Simulation summary

CoNi$_{2}$ [C2/m] | DFT-r2SCAN | principal component of the electric field gradient at the cobalt site 0.71 ×10²¹ V/m² | asymmetry parameter η of the Co EFG tensor 0.28 | absolute value of eQV_zz/h at the cobalt nucleus 7.22 MHz | position of the highest-frequency peak in the cobalt NQR spectrum 1.53 MHz
VPt6Ga [P4/mmm] | DFT-r2SCAN | principal component of the electric field gradient at the vanadium site -2.79 ×10²¹ V/m² | asymmetry parameter η of the V EFG tensor 0.00 | absolute value of eQV_zz/h at the vanadium nucleus 3.51 MHz | position of the highest-frequency peak in the vanadium NQR spectrum 0.752 MHz | principal component of the electric field gradient at the gallium site 0.43 ×10²¹ V/m² | asymmetry parameter η of the Ga EFG tensor 0.00
KNaTiBr$_{6}$ [P312] | r2SCAN+rVV10 | principal component of the electric field gradient at the potassium site -0.20 ×10²¹ V/m² | asymmetry parameter η of the K EFG tensor 0.00 | absolute value of eQV_zz/h at the potassium nucleus 0.293 MHz | position of the highest-frequency peak in the potassium NQR spectrum 0.147 MHz | principal component of the electric field gradient at the sodium site 0.24 ×10²¹ V/m² | asymmetry parameter η of the Na EFG tensor 0.00
MgPt$_{3}$Zn$_{2}$ [Cmmm] | DFT-r2SCAN | principal component of the electric field gradient at the magnesium site -0.76 ×10²¹ V/m² | asymmetry parameter η of the Mg EFG tensor 0.08 | absolute value of eQV_zz/h at the magnesium nucleus 3.65 MHz | position of the highest-frequency peak in the magnesium NQR spectrum 1.09 MHz